Calculated properties

NiSn2Pb2 (Immm) by SOGGA11 → density of states within about 0.4 eV of the Fermi level 0.543 states/eV per atom, highest zone-centre vibration of the computed cell 182.5 cm⁻¹
Hf3V3C2N4 (P3m1), on the lattice of Ti3V3C2N4 by LDA → density of states within about 0.4 eV of the Fermi level 0.410 states/eV per atom